{"compound": "Ge1 Ni2 P1 Sr1", "space_group": "#107", "method": "r2SCAN", "bulk elastic modulus [GPa]": 66}
{"compound": "C1 Sc2", "space_group": "#164", "method": "r2SCAN", "ε_2 at 0.5 eV excluding the intraband (Drude) term": 27, "ε_2 at 0.75 eV excluding the intraband (Drude) term": 18, "ε_2 at 1 eV excluding the intraband (Drude) term": 16, "ε_2 at 1.25 eV excluding the intraband (Drude) term": 11, "ε_2 at 1.5 eV excluding the intraband (Drude) term": 11, "ε_2 at 2 eV excluding the intraband (Drude) term": 8.3}
{"compound": "Ir3 Ni1 Ru2", "space_group": "#11", "method": "r2SCAN", "mean Ni Bader volume [Å³]": 10.0, "mean Ru Bader volume [Å³]": 12.8, "mean Ir Bader volume [Å³]": 15.0}
{"compound": "Hf1 Nb1 O12 P3", "space_group": "#161", "method": "r2SCAN", "calculated minimum vertical band gap in the presence of SOC [eV]": 3.57}
{"compound": "Pd13Sb2", "space_group": "P-1", "method": "r2SCAN", "mean atoms-in-molecules (AIM) charge on Pd [e]": -0.11, "mean atoms-in-molecules (AIM) charge on Sb [e]": 0.72}
{"compound": "Au2 Sc1 Y1", "space_group": "#38", "method": "r2SCAN", "Y–Au nearest-neighbor distance [angstrom]": 2.89, "shortest Au–Au distance [angstrom]": 2.95, "Sc–Au nearest-neighbor distance [angstrom]": 2.95}
{"compound": "Ba4 Ni1 O30 Ta10", "space_group": "#5", "method": "r2SCAN+U", "occupation n_2p per O atom": 5.0, "normalized first moment of the occupied O 2p projected density of states about the VBM [eV]": -2.51}
{"compound": "C₁₀H₁₆N₆NiO₆", "space_group": "#14", "method": "r2SCAN+rVV10", "net spin moment [μB per atom]": 0.05}